Calculated properties

Formula  Space group  System  Method  Result
zinc-blende GaN  F-43m  (110) slab, 6.4 Å film  BLYP  γ_surf 1.5 J/m^2
EuY2Se4  I-42d  -  DFT-PBE  lattice parameter along the a axis 8.847 Å; lattice parameter c 8.793 Å